Calculated properties

At the DFT-HSE06 level, a substitutional nickel impurity at the cobalt site in Co3Si in P63/mmc (1 out of 18) (remark: doubtful: the cell isn't fully relaxed) shows a density of states within about 0.4 eV of the Fermi energy of 0.470 states/eV per atom.
At the DFT-PBEsol level, Hf5ScRu4Ni2 in I4/mmm shows a density of states within about 0.4 eV of the Fermi energy of 0.612 states/eV per atom, a VRH shear modulus G of 75.81 GPa, a Hill Young's modulus EH of 199.9 GPa, a highest Gamma-point phonon wavenumber of the calculated cell of 274.2 1/cm, a mixing energy relative to Sc3Ru2Ni and Hf3Ru2Ni in the P4/mmm structure of -12.04 meV per atom and a νH of 0.319.
At the r2SCAN+rVV10 level, Al substituting for Ni in V3Ni in Pm-3n (1 in 8) shows a density of states within about 0.4 eV of the Fermi energy of 1.179 states/eV per atom.
According to DFT-HSE06, Zr2Ir3Ni3 in Pmmm has a density of states within about 0.4 eV of the Fermi energy of 0.551 states/eV per atom, a VRH shear modulus G of 117.1 GPa, a Hill Young's modulus EH of 301.4 GPa and a νH of 0.287.